Q: What does Boltzmann equation in r2SCAN give for SrCuP (P6_3/mmc, No. 194) (temperature: 300)?
A: The average relative linewidth ⟨Γ/ω⟩ at 300 K from the r2SCAN phonon Boltzmann equation is 1.70 % and the proportion of κ_L due to wave-like phonon tunnelling at 300 K (Boltzmann equation, r2SCAN) is 1.35 %.